First-principles data

compound; system; theory; remark; core-level Ba 3d binding-energy shift (relative to Ba on Hf's site at charge -2) [eV]
monoclinic hafnium oxide; strontium–barium complex (Sr_Hf–Ba_Hf), charge -2, on the O site with 3 Hf at 2.04 to 2.14 Å, atom: Ba with 8 O at 2.35 to 3.29 Å, part of the defect; HSE06 ΔSCF on r²SCAN geometries; such values missed their lab check, which had only other elements; 1.21